orthorhombic NbTaLu2O8 in Immm, orthorhombic | MACE-MPA-0 (machine-learned potential) (remark: doubtful: the cell and its end members may not have kept one structure) | formation energy referenced to the Cmmm phases of LuTaO4 and LuNbO4 -1.594 meV per atom